Simulation summary

LuFeNS in #123
functional: PBEsol+SOC
remark: not the ground state
density of states within about 0.2 eV of the Fermi level: 0.951 states/eV per atom
largest spin moment on one atom: 2.955 μB
largest orbital moment on one atom, in size: 0.077 μB

ZrAl$_{2}$N in #65
functional: DFT (PBEsol)
energy of formation: -0.68 eV/atom

RuFe2ZnC in P4/mmm, +3.6% uniaxial strain along [001], other dimensions held
functional: DFT (PBEsol)
density of states within about 0.2 eV of the Fermi level: 0.675 states/eV per atom
spin polarisation near the Fermi level: -53.87 %
largest spin moment on one atom: 1.913 μB
magnetocrystalline anisotropy (positive for an easy axis): 0.299 meV/atom
magnetocrystalline anisotropy per volume (positive for an easy axis): 4.110 MJ/m³
orbital moment of the most magnetic element: 0.062 μB

TaMoIr$_{2}$Co$_{4}$ in #65, -0.75% uniaxial strain along [001]
functional: DFT (PBEsol)
remark: doubtful
net moment: 0.06 μB/atom

ordered PbZnSe$_{1.75}$Te$_{0.25}$ in #156
functional: r²SCAN0
calculated smallest direct gap: 1.798 eV

TaCo$_{2}$ in #227, -1.5% biaxial strain in the (001) plane
functional: HISS
density of states within about 0.2 eV of the Fermi level: 0.513 states/eV per atom
spin polarisation near the Fermi level: 12.66 %
largest spin moment on one atom: 1.895 μB

V$_{3}$B$_{4}$ in #71, +3% uniaxial strain along [001], other dimensions held
functional: EV93
calculated band gap: 0.00 eV

Sr$_{6}$N$_{2}$BiP in #225
functional: r2SCAN meta-GGA
mean electron mass: 0.26 m_e

SrIrNiBiSb in #129
functional: SCAN
remark: doubtful: it includes the strain energy of another functional's geometry
energy of formation: -0.44 eV/atom

TlSe-type InGaTe2 in I4/mcm
functional: MACE-MPA-0 (machine-learned potential)
volume: 31.4 Å³/atom

AgCuZnSnSe4 in C2, C2 order
functional: PET-OMat-S (machine-learned potential)
energy of formation: -0.38 eV/atom

ZnGaNO in Pca21
functional: HSE06 hybrid DFT
calculated smallest direct gap: 2.668 eV
median energy of the optical transitions: 9.490 eV

Cs$_{2}$RbNbOF$_{5}$ in #107, -1% biaxial strain in the (100) plane
functional: SevenNet-0 (machine-learned potential)
energy relative to the unstrained cell: 0.526 meV/atom
mean in-plane stress, positive in tension: -0.403 GPa

C$_{16}$H$_{11}$N$_{3}$ in #2, at 3 GPa
functional: HSE06+D3
calculated band gap: 2.30 eV

FeIr$_{8}$ in #139, +2% biaxial strain in the (001) plane
functional: r2SCAN meta-GGA
remark: doubtful: the average over energy may be far from the value at the Fermi level itself, and can even change the other way
density of states within about 0.2 eV of the Fermi level: 0.904 states/eV per atom

Ni$_{7}$Si in #187
functional: DFT-LDA
bulk modulus: 257 GPa

Lu$_{2}$Mn$_{2}$O$_{3}$Se$_{2}$ in #139
functional: HSE06 hybrid DFT
remark: not the ground state
net moment: 1.11 μB/atom

SnMn$_{2}$SeS$_{2}$ in #12, on the lattice of SnPt2SeS2
functional: PBEsol+DMFT
largest lasting moment of a d shell in the paramagnet: 4.356 μB
largest instantaneous moment of a d shell: 4.415 μB

C$_{2}$Cl$_{4}$N$_{3}$P in #63, -2% uniaxial strain along [001]
functional: r²SCAN+rVV10
calculated smallest direct gap: 3.956 eV

Bi3S3Se2 in I4/mmm
functional: rev-vdW-DF2
density of states within about 0.4 eV of the Fermi level: 0.483 states/eV per atom

YFe$_{2}$C$_{2}$ in #139
functional: DFT (PBEsol)
energy of formation: -0.35 eV/atom

Y$_{2}$SSe$_{2}$ in #160, on the lattice of Bi2SSe2
functional: rev-vdW-DF2
shear modulus (Hill average): 14.38 GPa
Young's modulus (Hill average): 36.21 GPa
elastic constant C11: 82.46 GPa
elastic constant C12: 21.30 GPa
elastic constant C13: 8.19 GPa

ordered Hg$_{0.75}$Zn$_{0.25}$S$_{0.5}$Se$_{0.5}$ in #35, -3% uniaxial strain along [100], other dimensions held
functional: PET-OMat-S+D3(BJ) (machine-learned potential)
energy relative to the unstrained cell: 5.680 meV/atom
uniaxial stress, positive in tension: -2.305 GPa

Rb$_{2}$CuNiCl$_{6}$ in #164, +2% biaxial strain in the (0001) plane
functional: DFT (PBEsol)
net moment: 0.20 μB/atom

RbFeI3 in P63/mmc, spins parallel
functional: MS1
net moment: 0.80 μB/atom

ordered Cd$_{0.5}$Zn$_{0.5}$Se$_{0.5}$Te$_{0.5}$ in #160
functional: DFT (PBEsol)
remark: without LO-TO splitting
top optical phonon: 184 cm-1

LaAgGa2Al in I-4m2
functional: DFT (PBEsol)
volume: 19.9 Å³/atom

BaSrPbF6 in Imm2, -1% uniaxial strain along [100]
functional: HSE06 hybrid DFT
calculated band gap: 6.37 eV

CrTi$_{2}$Te$_{4}$ in #12, spins 120° spiral
functional: DFT-LDA
net moment: 0.00 μB/atom

Fe3Co3Ni in I4mm, -2.4% biaxial strain in the (110) plane
functional: r2SCAN meta-GGA
volume: 11.1 Å³/atom

chalcopyrite cadmium tin diarsenide in #122
functional: optPBE-vdW
volume: 29.9 Å³/atom

HfSn$_{2}$SiO$_{8}$ in #59
functional: SevenNet-0 (machine-learned potential)
elastic Debye temperature: 566.1 K